tetragonal NpSbSe in P4/nmm, I atom occupying a Se lattice site, 1 in 8; HSE06; total spin moment m_s of the cell 31.53 μ_B; maximum local spin moment 3.752 μ_B
chalcopyrite CdSiAs₂, Sc atom occupying a Cd lattice site, 1 in 8; r²SCAN (remark: doubtful: the moment doesn't fit the electron count, so bands are partly filled on this k-mesh); total spin moment m_s of the cell 0.864 μ_B; maximum local spin moment 0.385 μ_B